DFT results

Calculations on HfZr2Ti2N5 (Immm) with DFT (PBEsol) yield a calculated bandgap of 0.00 eV.